Simulation summary

tetragonal ordered InSb₀.₅As₀.₅ (P4̄m2), start: HSE06
functional: G0W0 from HSE06 with spin-orbit coupling
energy margin of the class assignment at the G0W0 level: 0.29 eV
E_inv (G0W0, negative for inverted bands): 0.29 eV